{"compound": "monoclinic Na2TbScSe4", "space_group": "P2/m, monoclinic", "method": "r2SCAN", "remark": "4f levels left out", "E_above_hull [meV per atom]": 12, "ρ_calc [g/cm^3]": 4.82}